DFT results

The reaction [C6H6N]* + SiH3(NSi2H6) → NSi2H6* + [C6H6N]SiH3 at a full inhibitor layer of aniline (bound by aniline → C6H6N* + ½ H2; 5.4 per nm²), less one molecule per cell, on bare Cu(111) (1.48 nm² cell) was studied in r2SCAN+rVV10 (remark: not checked against measurements; a higher saddle may lie on the way; the top may be a constrained point on the way into the layer), where its apparent barrier (transition state vs. separated reactants) equals 1.29 eV.
The reaction Ru(EtCp)2 → C14H17Ru* + H* (by C-H scission; Ru(EtCp)2 = bis(ethylcyclopentadienyl)ruthenium) at a full inhibitor layer of (dimethylamino)trimethylsilane (bound by SiMe3(NMe2) → SiC5H14N* + ½ H2; 2.2 per nm²) on clean Ru(10-10) (0.92 nm² cell) was studied in rev-vdW-DF2//r2SCAN+rVV10 (remark: not checked against measurements; its electronic state is in doubt; r2SCAN+rVV10's magnetism here may be an artefact), where its apparent barrier (transition state vs. separated reactants) equals -0.10 eV, its ΔE‡ (from the adsorbed state) equals 0.87 eV, its shift of the transition-state energy by the inhibitor, inhibited less uninhibited surface, each at its best site equals 3.18 eV and its reaction energy before product desorption, relative to the separated reactants equals -0.77 eV.
Within rev-vdW-DF2//r2SCAN+rVV10, the reaction MoF6 → MoF4* + F* + F* at a full inhibitor layer of trimethoxy(propyl)silane (bound by Si(nPr)(OMe)3 → SiC5H13O2* + CH2O* + ½ H2; 2.0 per nm²) on clean Mo(110) (1.54 nm² cell) (remark: not checked against measurements; the inhibitors move aside, over an unknown barrier; the top may be a constrained point on the way into the layer) is found to have an apparent barrier (transition state vs. separated reactants) of -1.40 eV.
Within optB88-vdW//r2SCAN+rVV10, the reaction O-H* + MoCl5 → O-MoCl4* + HCl at a full inhibitor layer of (dimethylamino)trimethylsilane (bound by SiMe3(NMe2) + H* → SiC3H9* + C2H7N; 3.1 per nm²), less one molecule per cell, on OH-covered m-HfO2(-111) (terminal hydroxyls: 2.3 nm⁻², bridging hydroxyls: 2.3 nm⁻²) (1.31 nm² cell) (remark: not checked against measurements; from a constrained structure, not a true saddle; the reference layer relaxed to a lower form) is found to have an apparent barrier (transition state vs. separated reactants) of -0.76 eV, a ΔE‡ (from the adsorbed state) of 0.45 eV and a shift of the transition-state energy by the inhibitor, inhibited less uninhibited surface, each at its best site of 0.90 eV.
The reaction Mo(CO)6 → Mo(CO)5* + CO* at a full inhibitor layer of methanethiol (bound by MeSH → CH3S* + ½ H2; 6.2 per nm²) on bare TiN(100) (1.78 nm² cell) was studied in rev-vdW-DF2//r2SCAN+rVV10 (remark: not checked against measurements; from a constrained structure, not a true saddle), where its apparent barrier (transition state vs. separated reactants) equals 3.25 eV, its ΔE‡ (from the adsorbed state) equals 3.58 eV and its shift of the transition-state energy by the inhibitor, inhibited less uninhibited surface, each at its best site equals 3.83 eV.
The reaction [C6H6N]* + MoO2Cl2 → Cl* + [C6H6N]MoO2Cl at a full inhibitor layer of aniline (bound by aniline + OH* → C6H6N* + H2O; 3.3 per nm²) on hydroxylated (0001) face of hexagonal La2O3 at an areal OH density of 10.0 nm⁻² (1.20 nm² cell) was studied in optB88-vdW//r2SCAN+rVV10 (remark: not checked against measurements; from a constrained structure, not a true saddle; the constraint may raise the top; the slab has a lower form; the surface has many forms, and lower ones may exist), where its apparent barrier (transition state vs. separated reactants) equals -0.36 eV and its ΔE‡ (from the adsorbed state) equals 0.53 eV.
Within r2SCAN+rVV10, the reaction O-[C3H9Si]* + Hf(NMe2)4 → O-Hf(NMe2)3* + [C3H9Si]NMe2 (Hf(NMe2)4 = tetrakis(dimethylamido)hafnium) at a full inhibitor layer of (dimethylamino)trimethylsilane (bound by SiMe3(NMe2) + H* → SiC3H9* + C2H7N; 2.5 per nm²), less one molecule per cell, on amorphous Si2N2O surface model with NH2, OH and NH groups at respective areal densities of 1.7, 3.4 and 3.4 nm⁻² (1.18 nm² cell) (remark: not checked against measurements; from a constrained structure, not a true saddle; its edge-sharing tetrahedra may be unusually reactive; one patch of a glass that a learned potential made; the slab has a lower form) is found to have an apparent barrier (transition state vs. separated reactants) of 1.62 eV and a ΔE‡ (from the adsorbed state) of 2.45 eV.
Within rev-vdW-DF2//r2SCAN+rVV10, the reaction Hf(NMe2)4 → C8H23HfN4* + H* (by C-H scission, on the surface's metal atoms; Hf(NMe2)4 = tetrakis(dimethylamido)hafnium) at a full inhibitor layer of 3-hexyne (bound by hexyne → C6H9* + ½ H2; 3.2 per nm²) on bare cubic TaN(100), distorted (1.54 nm² cell) (remark: not checked against measurements; its electronic state is in doubt; the ideal slab's distortion is peculiar to this cell) is found to have an apparent barrier (transition state vs. separated reactants) of 1.11 eV, a ΔE‡ (from the adsorbed state) of 1.80 eV and a shift of the transition-state energy by the inhibitor, inhibited less uninhibited surface, each at its best site of 3.95 eV.